| compound | symmetry | case | functional | 1D u_rms(Bi) at 298 K (r2SCAN) [Å] |
|---|---|---|---|---|
| NaBi2InO6 | P3 | element: Bi | r2SCAN, harmonic | 0.075 |